Computed values

[HSE06-D3(BJ)//r2SCAN+rVV10] fluorinated m-HfO2(-111) with 18.3 F/nm², reaction Hf* + F* + Hacac(g) → Hf(acac)* + HF(g) at a top Hf atom (originally bonded to 6 F; already out on the surface, 6.3 Å from its lattice site), 1.31 nm² supercell with the surface rebuilt (remark: not checked against measurements; the surface has many rebuilt forms, and lower ones may exist; the surface is metastable, as it has a lower form): reaction energy ΔE for taking up the ligand = -1.07 eV
[rev-vdW-DF2//r2SCAN+rVV10] amorphous GaF3, reaction Ga(C2H5)* + F* + Zn(C2H5)2(g) → Ga(C2H5)2* + ZnF(C2H5)(g) at a top Ga atom (originally bonded to 5 F), 1.39 nm² cell (remark: not checked against measurements; a state may be metastable; one site of one small amorphous model): reaction energy ΔE for taking up the ligand = 0.40 eV